DFT results

CCSD(T)//ωB97X-D3(BJ) gives the gas-phase dissociative electron attachment e⁻ + Se(NHMe)2 → Se(NHMe) + NHMe⁻ (remark: not checked against measurements) a thermodynamic threshold (T = 0 K) of 1.73 eV.
scalar-relativistic ωB97M-V predicts that the Si + I system (two neutral atoms in free space) (state: lowest found, energy reference: free atoms) (remark: not checked against measurements) has an interaction potential at an internuclear distance of 0.25 Å of 7873.5 eV, an interaction potential at an internuclear distance of 0.3 Å of 5255.9 eV, an interaction potential at an internuclear distance of 0.35 Å of 3629.0 eV, an interaction potential at an internuclear distance of 0.4 Å of 2556.9 eV, an interaction potential at an internuclear distance of 0.45 Å of 1853.2 eV and an interaction potential at an internuclear distance of 0.5 Å of 1382.4 eV.
PBE0-D3(BJ)//ωB97X-D3(BJ) gives the product complex of the gas-phase ligand exchange TaF5 + SiH2Cl2 → TaClF4 + SiH2ClF (singlet) (remark: not checked against measurements) a relative enthalpy ΔH at 298 K (isolated reactants taken as zero) of -39.9 kJ mol⁻¹.
BEEF-vdW on rescaled rev-vdW-DF2 geometries gives Ga in place of one Si atom in the top plane of the Si-terminated Mo3Si(110) surface (remark: the same calculation in rev-vdW-DF2 missed its lab check on pure metals) a substitution energy of Ga for Si (Ga referenced to gas-phase GaH3 minus 3/2 H2, Si to solid Si) of -1.01 eV and a segregation energy relative to the equivalent site 3.2 Å below the surface (negative if this site is favored) of -0.26 eV.
HSE06 gives antisite Si on the C sublattice (Si_C) in 3C-silicon carbide (#216) (ground-state structure at each charge state q) (remark: not checked against measurements) a lowest principal value of the force dipole tensor at defect charge q = +1, Fermi level at the top of the valence band (positive when it dilates the crystal) of 15.2 eV, an intermediate principal value of the elastic dipole tensor (positive = expansive) for charge state +1, Fermi level at the VBM of 23.9 eV and a highest elastic dipole principal value for the defect with charge +1, Fermi level at the top of the valence band (expansion positive) of 23.9 eV.
r2SCAN+rVV10 gives interstitial H at the coincidence interface of Si-terminated CoSi2(111) with two sheets of graphene (most stable site, one solute atom per 1.10 nm², matched at 3:7 surface cells, rotated by 10.9°, graphene strained by 0.1% and 0.1%) (remark: an idealized interface, with no sites tried inside the graphene) a smallest H-Co spacing around the H solute of 1.58 angstrom, a smallest H-Si spacing around the H solute of 1.73 angstrom, a Bader charge of solute H of -0.45 e, a Hirshfeld magnetic moment on the H solute atom of 0.00 μB and a hydrogen solute atomic volume from Voronoi analysis of 14.7 Å^3.
B2GP-PLYP-D3(BJ)//ωB97X-D3(BJ) predicts that the gas-phase ion-pair dissociation e⁻ + POCl → PCl⁺ + O⁻ + e⁻ (remark: not checked against measurements) has a thermodynamic threshold (T = 0 K) of 14.21 eV.
rev-vdW-DF2 predicts that the reaction SiCH3* + H* → CH4* + Si* on Mo(110) (remark: this method missed its lab check; only an estimate, as no saddle converged) has an Ea relative to separately adsorbed reactants of 1.51 eV.
PBE0-D4//rev-vdW-DF2 predicts that gaseous AlC6H13O3 in the saturated vapor over solid Al2(C4H7O3)2(Me)4 (C4H7O3 has SMILES COC(=O)C(C)[O-]) (molecular crystal, space group P21/c, 2 formula units per primitive cell, hypothetical packing copied from the Ga analogue) (remark: the same calculation in rev-vdW-DF2 missed its lab check on differences between like compounds; melting and decomposition are ignored; this method overstates metal-organics' vapor pressures, on average over tenfold) has a gas-phase mole fraction at the 1 Torr saturation temperature of 0.0028.
scalar-relativistic r2SCAN gives an isolated Mg⁰–Mg⁰ atom pair (interaction energy as a fraction of the bare internuclear repulsion, lowest state identified) (remark: not checked against measurements) a φ(r = 0.35 Å) of 0.164, a φ(r = 0.4 Å) of 0.135, a φ(r = 0.45 Å) of 0.113, a φ(r = 0.5 Å) of 0.0975, a φ(r = 0.6 Å) of 0.0772 and a φ(r = 0.7 Å) of 0.0549.
scalar-relativistic r2SCAN gives the Sc + As system (two neutral atoms in free space) (lowest-lying state found, unrestricted orbitals) a number of spin-up minus spin-down electrons with the atoms 0.25 Å apart of 0.00, a number of spin-up minus spin-down electrons with the atoms 0.3 Å apart of 0.00, a number of spin-up minus spin-down electrons with the atoms 0.35 Å apart of 0.00, a number of spin-up minus spin-down electrons with the atoms 0.4 Å apart of 0.00, a number of spin-up minus spin-down electrons with the atoms 0.45 Å apart of 2 and a number of spin-up minus spin-down electrons with the atoms 0.5 Å apart of 2.
HSE06 (partly with r2SCAN force constants) + T-matrix and Boltzmann transport gives Al-site Pt (Pt_Al) in corundum (alumina) (direction-averaged, q = +1, n_def = 1e20 cm⁻³, carrier-phonon scattering not included) (remark: the same calculation in r2SCAN missed its lab check on dopants that give free carriers; the defect's scattering is probably a little low) a LTC at 300 K with the defect modelled solely by changes in interatomic force constants of 34.5 W/m-K.
r2SCAN+rVV10//rev-vdW-DF2 predicts that the sublimation Zn2(C6H19N4Si)2(Et)2(s) → Zn2(C6H19N4Si)2(Et)2(g) (C6H19N4Si has SMILES CN(C)[Si]([NH-])(N(C)C)N(C)C) (P21/c molecular crystal with 2 formula units in the primitive unit cell) (remark: the same calculation in rev-vdW-DF2 missed its lab check on differences between like compounds) has a vibrationless sublimation energy Δ_subE at 0 K of 171.1 kJ mol⁻¹ and a ΔH_subl at 298 K (est., static energy less 2RT) of 166.1 kJ mol⁻¹.
r2SCAN+rVV10 gives the antipolar Pbca phase of Hf0.5Zr0.5O2 with 18.8% Ti substitution on the cation sublattice (zero stress, one Hf13Zr13Ti6O64 special quasirandom structure (SQS)) an effective coordination number (ECN) of Ti of 6.5, a d_mean(Ti), bond length of 2.040 angstrom, an effective coordination number (ECN) of Hf of 6.8, a d_mean(Hf), bond length of 2.128 angstrom, an effective coordination number (ECN) of Zr of 6.8 and a d_mean(Zr), bond length of 2.139 angstrom.
HSE06 predicts that interstitial H near Si3N4 on polar Al0.25Ga0.75N faces (1.7 Å into the amorphous Si3N4 from interface 1, the metal face, (0001), of Al0.25Ga0.75N against Si3N4, bonded to 1 N at charge +1, bonded to 1 Ga at charge -1) (remark: one site in one model; the defect moves or rebonds away from this site; this method missed its lab check) has a defect transition level (+1/-1) above EV of Al0.25Ga0.75N of 3.13 eV, a distance below the Al0.25Ga0.75N CBM of the Fermi level at which charge states +1 and -1 have equal formation energy of 0.59 eV, a +1/-1 trap level above the valence band edge of amorphous Si3N4 of 2.47 eV and an EC − Et (+1/-1, a-Si3N4) of 1.98 eV.
HSE06-D3(BJ)//r2SCAN+rVV10 predicts that the reaction O-H* + Ru(PhEt)(Et-chd) → O-Ru(PhEt)(Et-chd·H)* (Ru(PhEt)(Et-chd) = (1-ethyl-1,4-cyclohexadiene)(ethylbenzene)ruthenium) at a full inhibitor layer of bis(dimethylamino)dimethylsilane (bound by SiMe2(NMe2)2 + H* → SiC4H12N* + C2H7N; 2.1 per nm²), less one molecule per cell, on amorphous SiO2 with 4.1 OH/nm² (supercell area of 1.45 nm²) (remark: not checked against measurements; a spectator ligand has slipped on or left its metal; one patch of a glass that a learned potential made; the reference layer relaxed to a lower form; the slab has a lower form) has an apparent activation energy relative to the separated reactants of 0.82 eV, an activation energy Ea referenced to the adsorbed state of 1.96 eV and a shift of the transition-state energy by the inhibitor, inhibited less uninhibited surface, each at its best site of 1.63 eV.
r2SCAN on r2SCAN+rVV10 geometries gives a C atom (in C4H12HfO4; bonded to 3 H and O; C-O 1.46 Å) of reacted Hf(OMe)4 (inserted into a surface Ge-Si bond) on dimerized (100) surface of Si0.5Ge0.5 with (2×1) periodicity and one hydrogen atom adsorbed on each dimer atom (adsorbed at a surface density of 0.82 × 10¹⁴ per cm²) (remark: one random arrangement of the alloy; other products may be lower) a Bader atomic charge q(C) in the electronic ground state of 0.33 e.
r2SCAN+rVV10 predicts that SiHMe3 adsorbed on bare NiSi(010), in the setting Pnma, whose b is the shortest axis (adsorbed as the whole molecule, 0.89 per square nanometre) (remark: the thin slab distorts; the surface is metastable, as it has a lower form) has a shortest bond from adsorbate H to surface Ni of 1.63 angstrom, a largest change in d(Si–H) from the free to the adsorbed molecule of 0.061 angstrom and a largest change in d(Si–C) from the free to the adsorbed molecule of -0.010 angstrom.
r2SCAN gives magnesium and molybdenum co-doped ZrO2, monoclinic P21/c polymorph, 3.12% and 3.12% of cation sites respectively (zero stress, one Zr30MgMoO64 special quasirandom structure (SQS)) (remark: not checked against measurements) an average ion-clamped dielectric constant ε∞ of 4.93.
HSE06 predicts that a-InGaZnO (In:Ga:Zn = 2:1:2) with one O atom replaced by F (on O site, pre-defect bond distances 1.82 Å to Ga and 2.17/2.27/2.31 Å to In, EC − EF = 0, w.r.t. ½F2 and ½O2) (remark: a learned potential made the glass; not checked against measurements; one site in one model) has a formation energy of the defect in the +1 charge state of -0.57 eV.
r2SCAN predicts that a Ga atom (bonded to 4 O; 3.12 Å from the defect) at interstitial H (charge -1; as a hydroxyl; nearest metals Zn at 2.3 Å, Ga at 2.3 Å, Ga at 2.5 Å, Ga at 2.6 Å and Zn at 2.9 Å) in amorphous InGaZnO4 (remark: such values missed their lab check; a learned potential made the glass; it may ionize in a larger cell; metals trap two of the electrons, and in HSE06 such forms are almost never as stable as charge +1; the sign means little, as η is near 1) has a NQCC C_Q for Ga-71 of 8.8 MHz and an electric field gradient asymmetry parameter of 0.94.
LAK on r2SCAN geometries predicts that an O atom (bonded to 4 In; 3.85 Å from the defect) at interstitial H (charge +1; as a hydroxyl; nearest metals In at 2.9 Å, In at 2.9 Å, In at 2.9 Å, In at 3.1 Å and In at 3.1 Å) in In2O3 with an amorphous structure (remark: such values missed their lab check; a learned potential made the glass) has a ¹⁷O C_Q of 1.85 MHz.
optB88-vdW//rev-vdW-DF2 gives the surface reaction cyclo[CH2CH2CH2CHCH](ads) → cyclo[CH2CH2CHCHCH](ads) + H(ads) on Rh(211) (remark: not checked against measurements) a reaction energy at infinite separation of the adsorbed species of -0.34 eV.
DLPNO-CCSD(T)/CBS//B3LYP-D4 plus ωB97M-V/SMD solvation predicts that the reaction of HCl with GeH2(SiH3)2 in water to give GeH2Cl(SiH3) and SiH4 (purely implicit solvation in pure water, undissociated molecules at 1 M) (remark: checked against only a few measurements) has a Gibbs free energy of reaction at 25 °C of -50.8 kJ mol⁻¹.
RPBE at r2SCAN's lattice predicts that the complex formed by antisite Si on the Hf sublattice and an interstitial H atom (Si_Hf–H_i) in hafnium silicate (#141) (charge -1, C1 symmetry, local vibrational mode: the 2nd highest of 4, a bend or wag of H across its bond to Si, in a phonon gap) (remark: its lab check passed, but had no case like this) has a harmonic wavenumber ν̃ of 826 cm^-1.
ωB97M-V/SMD//B3LYP-D4 predicts that the second transition state in the aqueous oxidation of the Si-Ge bond of Si(GeH3)(OH)2-GeH3 (a cluster model of SiGe) by peracetic acid with HF (3 further explicit waters, etchant at 1 mol/L, its parts already together, multistep oxidation; at this point: Ge-O forms, Si-Ge breaks and O-O breaks) has a Wiberg index of the scissile Si–Ge bond to the leaving group of 0.77, an IAO atomic charge at the Si centre of 1.24 e and an IAO charge q(Ge) of the leaving atom of 0.16 e.
ωB97M-V/C-PCM//B3LYP-D4 predicts that attack by H2O2, with retention of its O–O bond, that ruptures the Ge–O bond of a GeCl(OH)2-OGeH3 cluster representing GeO2 in aqueous medium (3 extra explicit H2O, [etchant] = 1 M, associative pathway) (remark: this method missed its lab check) has a Gibbs free energy barrier at 25 °C (largest rise from the reactants or any preceding minimum) of 45.4 kJ mol⁻¹ and a log10(k_Eyring/s⁻¹) per bond at 25 °C with 1 mol/L etchant of 4.8.
PBE0-D3(BJ)//ωB97X-D3(BJ) gives the gas-phase reaction Hf(N(CH3)2)3Cp + Si(OH)(NH2)3 → Hf(OSi(NH2)3)(N(CH3)2)3 + CpH (second reactant: a molecular model of a silanol on nitride; surface modeled: silicon nitride) (remark: not checked against measurements; another of the model's groups binds in the highest saddle, which may lie too low) an enthalpy barrier at 298 K with respect to the free reactants on the singlet potential energy surface of 10.7 kJ mol⁻¹.
LDA on r2SCAN+rVV10 geometries predicts that Y in place of Hf paired with a vacancy of O at the head-to-tail 90° domain wall on (011) in polar orthorhombic (Pca21) HfO2 (a twin that exchanges b and c, by the operation (a,c,b), charge +1, defect at (0.5, 0, 0.5) and (0.25, -0.25, 0.75) of the non-polar parent's cell, 3-fold O site, one defect per 74 Å² of wall) (remark: not checked against measurements; the periodic cell distorts the wall's potential step; uncorrected for its images' field, which can attract the wall) has a defect energy offset between the two domains, magnitude of 0.124 eV.
HSE06 gives the Ge adatom defect in free-standing monolayer MoS2 (2H phase) (remark: not checked against measurements) a formation energy when neutral (from diamond-structure Ge) of 2.79 eV.
HSE06 ΔSCF on r2SCAN geometries predicts that an In atom (with a share of the trapped electrons; neighbours O at 2.12, 2.14 and 2.25 Å; nearest metal In at 2.98 Å; 2.99 Å from the defect) at an O vacancy holding one H (charge -1; as H on metal; the missing O was bonded to 1 In, 1 Ga and 1 Zn; nearest metals Ga at 1.8 Å, Zn at 2.1 Å, In at 2.7 Å, In at 3.0 Å and Zn at 3.0 Å) in amorphous In-Ga-Zn oxide (In:Ga:Zn = 5:1:6) (remark: not checked against measurements; a learned potential made the glass; it may ionize in a larger cell; metals trap two of the electrons, and in HSE06 such forms are almost never as stable as charge +1; includes a lasting rearrangement of the glass; without the cell's charged background, about 0.2 eV higher per unit of positive charge) has a ΔBE(In 3d) relative to the In mean in the defect-free film of -0.38 eV.
transition-state theory on optB88-vdW//r2SCAN+rVV10 (no better than guessing on published processes) gives the initial uptake of HfCl4 after the inhibitor bis(dimethylamino)dimethylsilane (100 Pa; a full layer wherever it stays) on bare W(110) versus amorphous SiO2 with 4.1 OH per nm² (precursor at 10 Pa) (remark: r2SCAN+rVV10 missed its lab check on sticking probabilities; first steps on ideal surfaces, not a film's selectivity; one patch of a glass that a learned potential made; the limits are for a further step that takes 1 s or no time; the slab has a lower form; this approach missed its lab check on selectivity; uptake on SiO2 is rough; uptake on W(110) is rough) a lower limit of log_10[R_uptake(W(110))/R_uptake(SiO2)] at 150 °C of -9.3, a lower limit of log_10[R_uptake(W(110))/R_uptake(SiO2)] at 250 °C of -10.6, a lower limit of log_10[R_uptake(W(110))/R_uptake(SiO2)] at 350 °C of -11.1, an upper bound of log_10(r_W(110)/r_SiO2), r = uptake rate, at 150 °C of -2.5, an upper bound of log_10(r_W(110)/r_SiO2), r = uptake rate, at 250 °C of -2.5 and an upper bound of log_10(r_W(110)/r_SiO2), r = uptake rate, at 350 °C of -2.2.